We ran RPBE on rescaled r²SCAN geometries on cleavage along a (100) plane doped with Ga at Mo sites in Mo in No. 229 (2.52 Ga per nm² or 1 per 4 primitive cells of the plane, neutral cell, cut between atomic planes 1.58 Å apart) (remark: not checked against measurements; may be of another magnetic state) and found that its change in the work of rigid separation from the pure host value, per gallium atom is -1.95 eV, its maximum traction under rigid separation (estimated at the r2SCAN peak-traction opening) is 34.2 GPa and its relative change in maximum cleavage stress with respect to the pristine crystal, estimated at the separation where the r²SCAN traction peaks is -7.9 %.